RPBE on r2SCAN+rVV10 geometries gives one ruthenium atom on an unsupported, defect-free monolayer of 1T-HfSe2 (remark: the same calculation in r2SCAN+rVV10 missed its lab check; may not be converged) a binding energy at the most stable site, relative to the free atom (positive = bound) of 3.87 eV and a transition-state energy for penetration relative to the free atom of -2.36 eV.
RPBE on r2SCAN+rVV10 geometries gives one Na atom on suspended single-layer 1T-HfS2 with a closest-spaced pair of V_S, one per face (remark: the same calculation in r2SCAN+rVV10 missed its lab check) a binding energy at the most stable site, relative to the free atom (positive = bound) of 1.79 eV, a transition-state energy for penetration relative to the free atom of 0.56 eV, an energy relative to an adatom on the pristine sheet at its deepest site of 0.24 eV and an energy change from an adatom on the pristine sheet to the transition state for crossing the sheet of 2.59 eV.